DFT results

| Crystal | Space group | Theory | Magnetic moment [μ_B/atom] |
|---|---|---|---|
| CuThCl | P-3m1 | optB86b-vdW | 0.00 |